Q: What does DFT (r2SCAN) give for chalcopyrite AgGaSe2 (space group I-42d)?
A: The occupied Se 4p band center relative to the valence band maximum is -2.92 eV.

Task: estimate the r2SCAN+rVV10 result for LuLiCs2As2 (space group Ibam).
Answer: occupied As 4s band center relative to the valence band maximum -9.30 eV, As 4p PDOS per atom integrated over occupied states 4.4 and occupied As 4p band center relative to the valence band maximum -1.18 eV

Task: estimate the DFT (r2SCAN) result for Cu3BiSe3 (space group R-3).
Answer: occupied Se 4p band center relative to the valence band maximum -3.57 eV

Task: estimate the r2SCAN+rVV10 result for Nb6GdCsCl18 (space group R3).
Answer: occupied Nb 4d band center relative to the valence band maximum -3.21 eV, Cl 3p PDOS per atom integrated over occupied states 5.3 and occupied Cl 3p band center relative to the valence band maximum -4.38 eV

Task: estimate the r2SCAN+rVV10 result for SnBaS3 (space group Pnma).
Answer: occupied S 3p band center relative to the valence band maximum -1.95 eV

Q: What does DFT (r2SCAN) give for Cu3Bi7Pb3Ag2S16 (space group P21/m)?
A: The occupied Bi 6s band center relative to the valence band maximum is -10.99 eV, the Bi 6p PDOS per atom integrated over occupied states is 2.2, the Cu 3d PDOS per atom integrated over occupied states is 9.7, the occupied Cu 3d band center relative to the valence band maximum is -2.14 eV, the S 3p PDOS per atom integrated over occupied states is 4.7 and the occupied S 3p band center relative to the valence band maximum is -3.45 eV.

Q: What does r2SCAN+rVV10 give for UH2Br2 (space group C2/m)?
A: The occupied Br 4p band center relative to the valence band maximum is -3.20 eV.

Q: What does DFT (r2SCAN) give for TaCu2KS4 (space group Ama2)?
A: The occupied S 3p band center relative to the valence band maximum is -3.18 eV.

Q: What does r2SCAN+rVV10 give for BiAl2Te4 (space group I4/m)?
A: The occupied Te 5s band center relative to the valence band maximum is -10.55 eV, the Te 5p PDOS per atom integrated over occupied states is 4.4 and the occupied Te 5p band center relative to the valence band maximum is -2.11 eV.

Task: estimate the r2SCAN+rVV10 result for BiAgFr2Cl6 (space group Fm-3m).
Answer: occupied Cl 3p band center relative to the valence band maximum -2.83 eV

Q: What does DFT (r2SCAN) give for MnLu2S4 (space group Fd-3m)?
A: The occupied S 3p band center relative to the valence band maximum is -2.27 eV.

Q: What does r2SCAN+rVV10 give for CsPbBrCl2 (space group P4/mbm)?
A: The occupied Br 4p band center relative to the valence band maximum is -2.37 eV, the Cl 3p PDOS per atom integrated over occupied states is 5.6 and the occupied Cl 3p band center relative to the valence band maximum is -2.60 eV.

Q: What does DFT (r2SCAN) give for Cr4AlAgSe8 (space group F-43m)?
A: The occupied Se 4p band center relative to the valence band maximum is -2.91 eV.

Q: What does r2SCAN+rVV10 give for ScK2RbI6 (space group R3)?
A: The occupied I 5p band center relative to the valence band maximum is -0.97 eV.

Task: estimate the DFT (r2SCAN) result for PuCu2Sr2S5 (space group C2/m).
Answer: occupied S 3p band center relative to the valence band maximum -3.18 eV

Task: estimate the r2SCAN+rVV10 result for AgTlSbBr5 (space group C2/c).
Answer: occupied Sb 5s band center relative to the valence band maximum -7.76 eV, Sb 5p PDOS per atom integrated over occupied states 2.1, Br 4p PDOS per atom integrated over occupied states 5.4 and occupied Br 4p band center relative to the valence band maximum -2.15 eV